PBEsol gives BaO6SrZr2 (P4/mmm, tetragonal) ((001) plane strained biaxially by +3.6%) a lattice constant a of 6.099 Å, a lattice constant c of 4.097 Å, a crystallographic density Dx of 5.485 g/cm3, a mean nearest-neighbour distance of 2.277 Å, a minimum first-shell distance around Zr of 2.048 Å and a maximum first-shell Zr–neighbour separation r_max of 2.156 Å.
SevenNet-0 (machine-learned potential) predicts that Ga2InO6Sc (R3, rhombohedral) has a volume per atom of 11 Å³/atom.
PBEsol predicts that In6Te7 (P21/m) (at 6 GPa) has a maximum first-shell In–neighbour separation r_max of 3.716 Å and a volume change of -11.83 %.
MACE-MPA-0 (machine-learned potential) predicts that NV2 (I4_1/amd, tetragonal) (shear strain of +1.12% between the [110] and [001] directions) has an energy difference ΔE with respect to the unstrained lattice of 0.238 meV/atom and a shear stress σs of 0.655 GPa.
PBE+U gives CoGe2MnO6 (C2/c, monoclinic) a largest single-site spin moment (m_max) of 4.630 μ_B.
PBEsol predicts that N2ScY (P4/mmm, tetragonal) has an elastic tensor component C44 of 141.6 GPa.
r2SCAN+rVV10 predicts that Al4Cu3Ni (R3, rhombohedral) (remark: doubtful: it includes the strain energy of another functional's geometry) has a ΔEf of -0.3 eV per atom.
LDA predicts that GaMgO4Sc (R3m, rhombohedral) (uniaxial [0001] strain of +1.5%) (remark: doubtful) has a hole effective mass (harmonic mean over directions) of 1.454 m0.